Calculated properties

ScTa6Nb2 in No. 164
functional: DFT-r2SCAN
density of states within about 0.2 eV of the Fermi level: 1.127 states/eV per atom

La2Sc4Bi2S in No. 8
functional: MACE-MPA-0 (machine-learned potential)
energy of formation: -0.73 eV per atom

Ag7Al in Pmmm
functional: LAK
energy of formation: 0.03 eV per atom

BaSrLaBiO6 in Cm
functional: SevenNet-0 (machine-learned potential)
energy of formation: -2.41 eV per atom

Pt4B in No. 166
functional: DFT-HSE06
density of states within about 0.2 eV of the Fermi level: 0.460 states/eV per atom

ordered Mo0.125W0.875 in No. 123
functional: MS-PBEl
computed band gap: 0.00 eV

WIr5Pd2 in No. 69
functional: DFT (LDA)
density of states within about 0.2 eV of the Fermi level: 0.874 states/eV per atom

TeAsI in No. 11
functional: PBEsol+D3(BJ)
mean electron mass: 0.22 electron masses

Ni4AuIn in No. 12
functional: DFT-r2SCAN
mean distance from the Ni site to its 12 nearest neighbours: 2.645 Å

W3Au in No. 223, -0.8% uniaxial strain along [111]
functional: DFT-HSE06
remark: doubtful
density of states within about 0.2 eV of the Fermi level: 0.622 states/eV per atom

Ni2FeTaO6 in No. 146
functional: DFT-PBEsol
volume: 10.1 Å³ per atom

KAcFeH6 in No. 156
functional: DFT-r2SCAN
elastic constant C33: 44.45 GPa
elastic constant C44: 17.64 GPa
Poisson's ratio (Hill average): 0.227
longitudinal speed of sound in a polycrystal: 3.719 km/s
transverse speed of sound in a polycrystal: 2.210 km/s
elastic Debye temperature: 324.1 K